La5PdAu2 (Pbam) by r2SCAN -> Fermi-level DOS projected onto La 5d orbitals (per eV per La atom) 1.22, Fermi-level DOS projected onto La 4f orbitals (per eV per La atom) 0.14, Fermi-level DOS projected onto Pd 4d orbitals (per eV per Pd atom) 0.11, Fermi-level DOS projected onto Au 5d orbitals (per eV per Au atom) 0.067